Compound  System  Functional  Remark  Result
Si substituting for Mo at the coincidence interface of tetragonal MoSi2(110) with TiN(001)  one antisite atom per 1.06 nm², matched at 6:12 surface cells, rotated by 1.7°, TiN strained by 2.7% and -3.8%  DFT (r2SCAN)  not checked against measurements; an idealized interface, with no sites tried inside the TiN  free-surface segregation energy of an antisite atom from a substitutional site in bulk MoSi₂ to the MoSi₂ fracture surface (negative if bound) -4.86 eV
Mo-site S at the commensurate MoSi₂(110)/TaN(0001) heterointerface, with tetragonal MoSi₂ and Ta-terminated TaN of WC type  0.71 nm² of interface per solute atom, surface cell ratio 4:9, relative rotation 0.1°, residual TaN strain 2.8% / 2.5%  DFT (r2SCAN)  not checked against measurements; an idealized interface, with no sites tried inside the TaN; the host has moments that may be an artifact; the conductor would break within itself first  free-surface segregation energy (substitutional, bulk MoSi₂ reference, solute on the MoSi₂ fracture face, negative = binding) -6.51 eV